When the point defect S_O in baddeleyite-type HfO₂ (charge state +4, at the O site coordinated by 3 Hf at 2.04–2.14 Å) is calculated with DFT-r2SCAN (remark: such values missed their lab check; metastable, as the same atoms form a lower defect), the initial-state O 1s core-level shift (CLS, binding-energy scale) from pristine bulk for one atom in the shell 2.8 Å from the defect center, higher in value of the shell's 2 site classes is 0.96 eV, the initial-state O 1s core-level binding energy shift relative to the pristine crystal for an atom 2.9 Å from the defect center is 1.05 eV, the initial-state O 1s core-level binding energy shift relative to the pristine crystal for an atom 3.1 Å from the defect center is 0.87 eV, the initial-state O 1s core-level binding energy shift relative to the pristine crystal for an atom 3.6 Å from the defect center is 0.83 eV, the initial-state O 1s core-level binding energy shift relative to the pristine crystal for an atom 3.7 Å from the defect center is 0.79 eV and the initial-state O 1s core-level binding energy shift relative to the pristine crystal for an atom 4.1 Å from the defect center is 1.07 eV.